| compound | space group | case | functional | remark | E_f [eV] |
|---|---|---|---|---|---|
| ZrMo2Se4Te2 | - | neutral Te vacancy (next to 1 Mo and 2 Zr) in a sheet, 27-atom cell, from the pure elements | r2SCAN | doubtful: it includes the strain energy of another functional's geometry | 1.52 |
| Y6ScAlN8 | R-3m | neutral Y vacancy (site 1 of 3), 48-atom cell, from the pure elements | PBEsol | doubtful: the cell isn't fully relaxed | 8.97 |
| MgBeCd2Te4 | Cm | neutral Be vacancy, 48-atom cell, from the pure elements | PET-OMat-S (machine-learned potential) | - | 1.07 |
| Zn7SeTe6 | R3m | neutral Se-on-Te antisite (site 5 of 6), 42-atom cell, from the pure elements | MS1 | doubtful: it includes the strain energy of another functional's geometry | -0.43 |
| MgZn2O3 | Amm2 | neutral Mg-on-Zn antisite (site 4 of 4), 24-atom cell, from the pure elements | MACE-MPA-0 (machine-learned potential) | doubtful: it includes the strain energy of another functional's geometry | -2.61 |
| O₃Sr₂Zn | Immm, #71 | V_O⁰ (next to 2 Zn), 30-atom cell, μ_i = μ_i(pure element) | N12 | doubtful: it includes the strain energy of another functional's geometry | 4.15 |
| Cu3PS4 | P-43m | neutral S-on-P antisite, 32-atom cell, from the pure elements | HSE06 | doubtful: it includes the strain energy of another functional's geometry | 3.72 |
| Zn2CdTe3 | Cmc21 | neutral H interstitial, 36-atom cell, from the pure elements | HSE06 | doubtful: it includes the strain energy of another functional's geometry | 2.13 |
| MoNb₅Sn₂ | P4̄m2, #115 | V_Nb⁰ (site 1 of 2), 32-atom cell, μ_i = μ_i(pure element) | PBEsol | - | 2.78 |
| CsLiMnTe₂ | I4̄m2, #119 | Mnᵢ⁰, 45-atom cell, μ_i = μ_i(pure element) | HSE06 | not the ground state; doubtful: it includes the strain energy of another functional's geometry | 2.40 |
| In₂NP | Pmm2, #25 | Inᵢ⁰, 24-atom cell, μ_i = μ_i(pure element) | PBEsol | - | 2.39 |
| FeGe₂Y | R3̄m, #166 | Ge_Fe⁰, 32-atom cell, μ_i = μ_i(pure element) | PBEsol | not the ground state; doubtful | 0.91 |